{"formula": "(103)-oriented Sn2Ag6Ba surface", "sg": "P4/mmm", "xc": "r2SCAN+rVV10", "work function [eV]": 4.02}
{"formula": "(110)-oriented B2 ZnNd surface", "xc": "r2SCAN", "surface energy [J/m2]": 0.94}